Simulation summary

PBE+D3(BJ) run on monoclinic Bi₄S₃Te₃ (#12) finished: average interlayer spacing = 9.721 Å
PW91 run on ScIn₃Te₄, film, in (100) orientation,, roughly 8 angstroms thick finished: electron affinity (EA) = 4.42 eV
PBE+D3(BJ) run on rhombohedral Sc₂Te₃ (#166), neutral Te vacancy (VTe) (3-fold site), calculated in a cell of 35 atoms (remark: doubtful) finished: net spin magnetic moment per cell = 0.435 μ_B, largest local magnetic moment (spin contribution) = 0.084 μ_B
r²SCAN run on monoclinic Pb₆Se₂STe₃ (#8) (remark: doubtful) finished: effective mass of electrons = 0.16 m0
r²SCAN run on cubic NiSi₂ (#225), (111) face, 9.4 Å thick layer (remark: doubtful: it includes the strain energy of another functional's geometry) finished: surface energy γ = 1.14 J/m²
revPBE run on monoclinic Fe₄Co (#15), (001) face, 6.6 Å thick layer (remark: doubtful) finished: WF = 4.04 eV
GGA-PBE run on fluorite-type CoSi₂, (110) face, 5.6 Å thick layer finished: near-Fermi-level density of states (DOS, window half-width ≈ 0.2 eV) = 0.497 states/eV per atom
GGA-PBE run on triclinic AlIn₃Ga₂N₆ (#1) finished: volume = 13.5 Å3/atom